Calculated properties

InGaZnO4 in the amorphous phase, Zn atom (with a share of the trapped electrons; neighbours O at 1.96, 2.02 and 2.05 Å; nearest metal Ga at 2.34 Å; 2.4 Å from the defect) at interstitial H (charge -1; as a hydroxyl; nearest metals Zn at 2.4 Å, Zn at 2.5 Å, Zn at 2.6 Å, In at 2.6 Å and Ga at 2.8 Å) | HSE06 ΔSCF on r2SCAN geometries (remark: not checked against measurements; a learned potential made the glass; it may ionize in a larger cell; metals trap two of the electrons, and in HSE06 such forms are almost never as stable as charge +1; without the cell's charged background, about 0.2 eV higher per unit of positive charge) | core-level Zn 2p binding-energy shift (relative to its element's mean in the defect-free film) -0.46 eV
amorphous SiO2 surface with an OH density of 4.1 nm⁻², reaction O-H* + GeH4 → O-GeH3* + H2, 1.45 nm² supercell, gas pressure 10 Pa | transition-state theory on optB88-vdW//r2SCAN+rVV10 (remark: r2SCAN+rVV10 missed its lab check on sticking probabilities; one patch of a glass that a learned potential made; the adsorbed and transition states count from slightly different forms of the surface; the slab has a lower form) | log10 of the net rate per site in s⁻¹, ignoring competing reactions (150 °C) -13.3 | log10 of the net rate per site in s⁻¹, ignoring competing reactions (250 °C) -10.6 | log10 of the net rate per site in s⁻¹, ignoring competing reactions (350 °C) -8.7 | log10 of the net rate per site in s⁻¹, ignoring competing reactions (450 °C) -7.3